organosilica glass (SiCOH) with Si:CH3 = 3:2 (model composition Si27C18O45H54), one NO molecule | r²SCAN+rVV10 (remark: not checked against measurements; the glass is a bond-switching model; the search can miss sites where the gas takes an electron or reacts; in some cells one of the path's saddles is unconfirmed, so the barrier may be too low, or the top is approximate, as no saddle converged, or what the saddle joins is unconfirmed) | barrier to permeation (highest point of the easiest path through the glass, relative to the free gas, median over 5 cells) 0.05 eV | barrier to permeation with zero-point energy (highest point of the easiest path through the glass, relative to the free gas, median over 5 cells) 0.08 eV
glassy Si4O5N2, one HF molecule | r²SCAN on r²SCAN+rVV10 geometries (remark: not checked against measurements; a learned potential made the glass; for the intact gas, which may also react with the glass; in some cells the gas reacts beyond the saddle, or one of the path's saddles is unconfirmed, so the barrier may be too low, or the top is approximate, as no saddle converged) | barrier to permeation (highest point of the easiest path through the glass, relative to the free gas, median over 5 cells) 0.62 eV | barrier to diffusion (highest point of the easiest path through the glass, relative to the lowest site, median over 5 cells) 1.06 eV
amorphous SiO2 of ordinary density, built by bond switching, one CH4 molecule, at one cell's bottleneck, in a ring of 7 Si and 7 O atoms, centred 2.29 Å from the nearest atom of the undisturbed glass, closest contact H to O 2.18 Å | PBE0-D3(BJ) on r²SCAN+rVV10 geometries (remark: not checked against measurements; the glass is a bond-switching model) | barrier to permeation (highest point of the easiest path through the glass, relative to the free gas) 1.29 eV | barrier to diffusion (highest point of the easiest path through the glass, relative to the lowest site) 1.63 eV
glassy Si2N2O, one N2 molecule, in one cell's bottleneck window, ringed by 8 Si, 6 N and 2 O, centered 1.54 Å from the nearest glass atom before guest insertion, minimum guest–host separation 2.27 Å (N–O) | rev-vdW-DF2 on r²SCAN+rVV10 geometries (remark: not checked against measurements; a learned potential made the glass; for the intact gas, which may also react with the glass) | barrier to permeation (highest point of the easiest path through the glass, relative to the free gas) 4.25 eV | barrier to diffusion (highest point of the easiest path through the glass, relative to the lowest site) 3.55 eV
glassy HfSiO4, one Kr atom, in the ring of 1 Hf, 5 Si and 6 O forming one cell's limiting constriction, whose centre lies 1.86 Å from the nearest atom of the undistorted network, shortest contact 2.58 Å for Kr···O | r²SCAN+rVV10 (remark: not checked against measurements; a learned potential made the glass) | barrier to permeation (highest point of the easiest path through the glass, relative to the free gas) 2.96 eV | barrier to diffusion (highest point of the easiest path through the glass, relative to the lowest site) 2.83 eV | zero-point correction to the barrier to permeation 0.02 eV
BPSG with an atomic ratio B:P:Si = 3:2:14 (modeled as Si28B6P4O75), one CO molecule, bottleneck in one cell, ring of 7 Si + 1 B + 2 P + 10 O, center 2.2 Å from the closest atom of the pristine glass, closest contact d(C–O) = 2.55 Å | r²SCAN+rVV10 (remark: not checked against measurements; the glass is a bond-switching model) | barrier to permeation (highest point of the easiest path through the glass, relative to the free gas) 1.29 eV | barrier to diffusion (highest point of the easiest path through the glass, relative to the lowest site) 1.62 eV | zero-point correction to the barrier to permeation 0.06 eV
hydrogenated amorphous silicon carbonitride (SiCN:H) with 21% H (modelled as Si46N32C26H28), one H2 molecule, at one cell's bottleneck, in a ring of 11 Si, 5 C and 6 N atoms, centred 1.87 Å from the nearest atom of the undisturbed glass, closest contact H to H 1.88 Å | PBE0-D3(BJ) on r²SCAN+rVV10 geometries (remark: not checked against measurements; the glass is a bond-switching model; for the intact gas, which may also react with the glass) | barrier to permeation (highest point of the easiest path through the glass, relative to the free gas) 0.13 eV | barrier to diffusion (highest point of the easiest path through the glass, relative to the lowest site) 0.32 eV
amorphous SiOCN with 11% H (modelled as Si40O40N18C10H14), one triplet O2 molecule, at one cell's bottleneck, in a ring of 9 Si, 2 C, 4 N and 3 O atoms, centred 1.97 Å from the nearest atom of the undisturbed glass, closest contact O to H 2.37 Å | r²SCAN on r²SCAN+rVV10 geometries (remark: not checked against measurements; the glass is a bond-switching model; the search can miss sites where the gas takes an electron or reacts) | barrier to permeation (highest point of the easiest path through the glass, relative to the free gas) 0.98 eV | barrier to diffusion (highest point of the easiest path through the glass, relative to the lowest site) 1.10 eV
amorphous carbon hydrogenated to 36 at.% H (model composition C96H54), one HF molecule, passing through the 21-membered carbon ring at one cell's bottleneck, centered 1.37 Å from the nearest atom of the glass before gas insertion, closest approach H to H 1.56 Å | r²SCAN+rVV10 (remark: not checked against measurements; the glass is a bond-switching model) | barrier to permeation (highest point of the easiest path through the glass, relative to the free gas) 0.52 eV | barrier to diffusion (highest point of the easiest path through the glass, relative to the lowest site) 1.15 eV | zero-point correction to the barrier to permeation 0.06 eV
methylated silica glass (SiCOH) with equal numbers of methyl groups and Si atoms (simulation cell Si22C22O33H66), one triplet O2 molecule, at the bottleneck of one simulation cell, centered 1.83 Å from the nearest atom of the unperturbed glass, shortest guest–host contact O···H 2.51 Å | PBE0-D3(BJ) on r²SCAN+rVV10 geometries (remark: not checked against measurements; the glass is a bond-switching model; the search can miss sites where the gas takes an electron or reacts; the top is approximate, as no saddle converged) | barrier to permeation (highest point of the easiest path through the glass, relative to the free gas) 0.07 eV | barrier to diffusion (highest point of the easiest path through the glass, relative to the lowest site) 0.22 eV
glassy Ga2O3, one He atom | PBE0-D3(BJ) on r²SCAN+rVV10 geometries (remark: not checked against measurements; a learned potential made the glass) | barrier to permeation (highest point of the easiest path through the glass, relative to the free gas, median over 5 cells) 1.46 eV | barrier to diffusion (highest point of the easiest path through the glass, relative to the lowest site, median over 5 cells) 1.38 eV
Si40C44H60 model of a-SiC:H at 42 at% H, one N2 molecule, at the diffusion-path bottleneck for a single cell, surrounding ring of 9 Si and 9 C, nearest atom of the undisturbed glass 1.45 Å from the centre, closest gas–glass pair N–H at 1.95 Å | PBE0-D3(BJ) on r²SCAN+rVV10 geometries (remark: not checked against measurements; the glass is a bond-switching model) | barrier to permeation (highest point of the easiest path through the glass, relative to the free gas) 1.97 eV | barrier to diffusion (highest point of the easiest path through the glass, relative to the lowest site) 1.94 eV